Q: What does r²SCAN + SOC + Boltzmann transport with a constant relaxation time give for hexagonal Ni₄LaB (P6/mmm) (r2SCAN structure) (remark: the same calculation in r2SCAN missed its lab check on Hall coefficients for a constant mean free path; so anisotropic that a polycrystal's value can lie far from the mean)?
A: The ordinary RH at 295 K (H ∥ a, low-field limit, negative if electron-like) is 2.37 ×10⁻¹⁰ m³/C, the ordinary weak-field Hall coefficient at 295 K with the field along the c axis (negative for electron-like carriers) is 7.70 ×10⁻¹⁰ m³/C and the ordinary RH at 295 K (low-field limit, directional average, negative if electron-like) is 4.15 ×10⁻¹⁰ m³/C.